Calculated properties

formula; space group; theory; ΔE_mix vs. Pm Ga2Al2NP3 and Pm Ga2Al2NAs3 [meV/atom]
Ga2Al2NAs2P; Pm; PBE; -1.024